DFT results

## a-InGaZnO₄ (cooling rate 3 K/ps), In atom (bonded to 5 O; to 4 O without the defect; 3.46 Å from the defect) at an O vacancy holding one H (charge -1; as H on metal; the missing O was bonded to 3 Ga; nearest metals Ga at 1.9 Å, Ga at 2.4 Å, Ga at 2.5 Å, Ga at 2.7 Å and Zn at 3.4 Å)
DFT-r2SCAN results
remark: not checked against measurements; a learned potential made the glass; it may ionize in a larger cell; metals trap two of the electrons, and in HSE06 such forms are almost never as stable as charge +1; without the cell's charged background, about 0.2 eV higher per unit of positive charge; with the core hole its sign may differ
initial-state In 1s binding-energy shift (relative to its element's mean in the defect-free film): 0.12 eV
initial-state In 1s binding-energy shift (relative to the same atom without the defect): -0.55 eV

## amorphous In-Ga-Zn oxide (In:Ga:Zn = 2:2:1), In atom (bonded to 4 O; 3.92 Å from the defect) at interstitial H (charge +1; as a hydroxyl; nearest metals In at 2.5 Å, In at 2.7 Å, In at 2.7 Å, In at 2.7 Å and Zn at 2.7 Å)
DFT-r2SCAN results
remark: not checked against measurements; a learned potential made the glass; includes a lasting rearrangement of the glass; without the cell's charged background, about 0.2 eV higher per unit of positive charge; with the core hole its sign may differ
initial-state In 1s binding-energy shift (relative to its element's mean in the defect-free film): 0.38 eV
initial-state In 1s binding-energy shift (relative to the same atom without the defect): 0.00 eV

## amorphous multicomponent oxide with In, Ga and Zn cations in a mole ratio of 4:1:1, In atom (bonded to 6 O; 2.97 Å from the defect) at interstitial H (charge +1; as a hydroxyl; nearest metals In at 2.7 Å, In at 2.8 Å, In at 2.9 Å, In at 3.0 Å and In at 3.1 Å)
DFT-r2SCAN results
remark: not checked against measurements; a learned potential made the glass; includes a lasting rearrangement of the glass; without the cell's charged background, about 0.2 eV higher per unit of positive charge; with the core hole its sign may differ
initial-state In 1s binding-energy shift (relative to its element's mean in the defect-free film): -0.02 eV
initial-state In 1s binding-energy shift (relative to the same atom without the defect): 0.12 eV